Computed values

α-Ga₂O₃ (R-3c) doped with W on 6.25% of the Ga sites (2.6×10²¹ cm⁻³), non-SOC calculation, ordered array of neutral impurities, host at its undoped r2SCAN lattice constants
functional: r2SCAN
remark: not checked against measurements
first moment of the minority-spin W d-derived conduction-band level, measured from the VBM: 6.23 eV
onset of the minority-spin W d-derived conduction-band states above the VBM: 5.93 eV
upper band edge of the W d level (minority spin) in the CB above the VB edge: 6.55 eV
occupancy f of the W-d level in the CB (minority spin): 0.0 %
W character of the minority-spin W d resonance in the conduction band: 67 %